Calculated properties

rev-vdW-DF2 run on the reaction BH2OC(CH3)(CHC(CH3)(O))* → acac* + BH2* on Mo(321), acac: acetylacetonate (remark: this method missed its lab check) finished: Ea from the adsorbed reactant = 0.45 eV, transition-state level on the energy profile, with the gas-phase reactant as zero = -3.11 eV
optB88-vdW//rev-vdW-DF2 run on reaction Ru(C2H5)Cp(CO)2* → Ru(C2H4)Cp(CO)2* + H* on Ru(0001) precovered with 5.0 C2H5 per nm², 1.59 nm² cell (remark: the same calculation in rev-vdW-DF2 missed its lab check on clean surfaces' barriers; the layer rearranges into a higher form than its reference, and a lower one may exist; the search may have missed a lower arrangement of the layer) finished: Ea from the adsorbed reactant = 1.27 eV, transition-state level on the energy profile, with the gas-phase reactant as zero = -0.10 eV
optB88-vdW//rev-vdW-DF2 run on the reaction NH3* → NH2* + H* on Rh(111) precovered with 7.9 NH per nm², 1.01 nm² cell (remark: the same calculation in rev-vdW-DF2 missed its lab check on clean surfaces' barriers; the layer rearranges into a higher form than its reference, and a lower one may exist) finished: Ea from the adsorbed reactant = 1.34 eV, Ea,rev (from separately adsorbed products) = 0.41 eV, transition-state level on the energy profile, with the gas-phase reactant as zero = 0.98 eV